Computed values

trigonal MgZn₂S₂Se (P3m1) | PBEsol+D3(BJ) | hole eff. mass (directional harmonic avg.) 0.338 m_e
monoclinic Cd₃Ga₂GeO₈ (Cm) | PBE (remark: doubtful) | hole eff. mass (directional harmonic avg.) 3.211 m_e